Calculated properties

Task: estimate the r2SCAN with a full core hole result for an O atom (neighbours Ga at 1.78 Å (which has 4 O), Zn at 2.03 Å (4 O), In at 2.07 Å (4 O)) in reduced-density amorphous InGaZnO4 (ρ = 4.75 g cm⁻³) (defect-free, melt-quenched sample 3, broadened by 1 eV, energy scale aligned to the experimental peak of ZnO) (remark: not checked against measurements; a learned potential made the glass).
Answer: peak cross-section of the O K-edge absorption (1st of 3 peaks) 0.75 Mb, peak cross-section of the O K-edge absorption (2nd of 3 peaks) 1.17 Mb and peak cross-section of the O K-edge absorption (3rd of 3 peaks) 0.48 Mb